DFT-HSE06 gives Mg$_2$CdY$_3$Cu$_3$ (space group No. 38) (-2.25% biaxial strain parallel to (001), zero out-of-plane strain) a calculated energy gap of 0.0 eV.
B3LYP gives Sr$_2$CuZn$_2$Sb$_3$ (space group No. 194) (at a pressure of 0.5 GPa) (remark: doubtful) a calculated energy gap of 0.2 eV.
DFT-HSE06 gives Sb$_2$AsTe (space group No. 10) (ordering with P2/m symmetry, 67% of pairs unlike) a calculated energy gap of 0.0 eV.
PBEsol+D3(BJ) gives O (space group No. 12) (at a pressure of 6 GPa) a calculated energy gap of 0.7 eV.
DFT-PBEsol gives Sc3CoIn (space group P63/mmc) (-2.4% uniaxial strain along [1-100], other dimensions held) a calculated energy gap of 0.0 eV.
TPSSh gives Cu$_2$CaGeSe$_4$ (space group No. 121) a calculated energy gap of 1.5 eV.
DFT-HSE06 predicts that SrC$_4$O$_4$ (space group No. 141) (in the unit cell of CaC$_4$O$_4$) has a calculated energy gap of 5.4 eV.
DFT-PBEsol predicts that ZrNi$_3$Ge$_2$ (space group No. 194) has a calculated energy gap of 0.0 eV.
DFT-HSE06 predicts that Pb$_4$ZnS$_5$ (space group No. 166) has a calculated energy gap of 0.6 eV.
BEEF-vdW gives Ni4CoCu3O8 (space group R-3m) a calculated energy gap of 0.0 eV.
DFT-PBEsol predicts that ordered PtS$_{1.5}$Te$_{0.5}$ (space group No. 2) (at a pressure of 2 GPa) has a calculated energy gap of 0.0 eV.
DFT-PBEsol gives LaSbS (space group No. 59) (in the unit cell of LaAsS) a calculated energy gap of 0.0 eV.
HSEsol predicts that Zr$_2$W$_3$Ni (space group No. 5) (at a pressure of 8 GPa) has a calculated energy gap of 0.0 eV.
As measured, unstrained Ag2ZnSiS4 (Pc) has an optical gap of 3.28 eV. GLLB-SC predicts that wurtz-kesterite Ag$_2$ZnSiS$_4$ (+0.5% uniaxial strain parallel to [001]) has a calculated energy gap of 3.3 eV.
M06-SX gives Ca$_2$Mg$_2$SiGe (space group No. 8) a calculated energy gap of 0.3 eV.
GW (G0W0 from r2SCAN) gives NaNbI$_5$Cl (space group No. 1) a calculated energy gap of 1.5 eV.
DFT-PBEsol predicts that Ga$_2$AlAs$_2$Sb (space group No. 156) has a calculated energy gap of 0.0 eV.
DD-r2SCANH predicts that Sc$_2$In$_3$AlN$_6$ (space group No. 156) (+3.6% equibiaxial strain in (0001)) has a calculated energy gap of 2.3 eV.
DFT-HSE06 predicts that SrPbMgH$_6$ (space group No. 156) has a calculated energy gap of 2.2 eV.
DFT-HSE06 gives Ga$_4$NP$_2$As (space group No. 8) (-3% uniaxial strain parallel to [001]) a calculated energy gap of 0.7 eV.
HISS predicts that ZrSnSSe$_3$ (space group No. 8) (+0.8% equibiaxial strain in (100)) (remark: doubtful) has a calculated energy gap of 0.6 eV.
rVV10 gives C$_{14}$H$_8$ClNO$_2$ (space group No. 19) (at a pressure of 1.5 GPa) a calculated energy gap of 1.6 eV.
SCAN predicts that WRu$_8$ (space group No. 139) has a calculated energy gap of 0.0 eV.
DFT-PBEsol gives ZrTaNi$_2$Ge$_4$ (space group No. 99) (strained +2.4% in shear between [001] and [100]) a calculated energy gap of 0.0 eV.
DFT (LDA) gives Ti4FeC2N3 (space group R3m) a calculated energy gap of 0.0 eV.
evGW0@r2SCAN gives GaAs$_5$Se$_6$Te$_3$ (space group No. 156) (+3% equibiaxial strain in (0001)) a calculated energy gap of 0.5 eV.
DFT-HSE06 gives Cu$_4$Al$_2$InBS$_8$ (space group No. 5) (-1% equibiaxial strain in (001)) a calculated energy gap of 2.7 eV.
r2SCAN+rVV10 predicts that CuO$_2$ (space group No. 63) has a calculated energy gap of 0.0 eV.
LDA+U predicts that Na$_3$CrO$_4$ (space group No. 121) has a calculated energy gap of 1.5 eV.
HSE06+D3(BJ) gives C4H5NO4Se (space group P-1) a calculated energy gap of 4.7 eV.
DFT-PBEsol predicts that AuAgSn$_4$ (space group No. 227) has a calculated energy gap of 0.0 eV.
DFT-PBEsol predicts that Nb$_8$Au (space group No. 139) has a calculated energy gap of 0.0 eV.